Calculated properties

We ran HSE06 on LaPtAs (#109) and found that its lowest ω_opt(Γ) (< 0 if imaginary) is 45.23 cm⁻¹.